Computed values

r2SCAN gives In₂₇BiP₂₆ (space group F4̄3m, #216) a r2SCAN-calculated ε_inf of 10.03.
r2SCAN gives the (130) surface of Zr3IrN (space group Cmcm) a specific surface energy of 1.80 J/m².
r2SCAN gives a (011̄2)-oriented alpha-lithium hexahydroaluminate surface a specific surface energy of 0.47 J/m².
r2SCAN gives HfNbN (space group P4/nmm) a mass density of 11.24 g/cm^3, an energy above the lowest-energy combination of other phases of 45 meV per atom, an E_coh per atom of 7.09 eV atom⁻¹ and a density of states at the Fermi level of 0.49 per eV per atom.
r2SCAN predicts that a (110)-oriented Heusler Ni₂MnSn surface (space group Fm3̄m, #225) has a H adsorption energy (r2SCAN) of -0.669 eV, an energy of adsorption of CO (r²SCAN meta-GGA) of -1.64 eV and a r2SCAN adsorption energy of H relative to that of CO of 0.97 eV.
r2SCAN gives Sc₁₅OsMo₈O₄₈ (space group Fmm2, #42) (remark: the magnetic order is undecided) a largest atomic magnetic moment of 0.54 μB, a saturation magnetization of 0.01 T and an energy of the lowest non-ferromagnetic order relative to the ferromagnetic state of 0.0 meV per magnetic atom.
r2SCAN gives AgRuTe4 (space group P2/m) a shear modulus of elasticity of 19 GPa and a Young's modulus E of 50 GPa.
r2SCAN+U gives CaV₃O₈ (space group P2₁/m, #11) a calculated minimum direct band gap of 0.93 eV.